DFT results

Formula  Case  Theory  Remark  ²⁹Si isotropic hyperfine coupling constant [MHz]  Silicon-29 dipolar hyperfine coupling constant (A∥ − A_iso)/2 [MHz]
4H-SiC  complex of a S substitutional on C and a C vacancy, 4H polytype, charge +1, spin 1/2, on the hexagonal site of C and the quasi-cubic site of C, about Cs symmetry, nucleus: Si with 4 C at 1.88 to 1.91 Å, 3.1 Å from the atom with the most spin, mean of 2 alike  r²SCAN on HSE06 geometries  the isotropic part lacks core polarization  -9.91  -0.89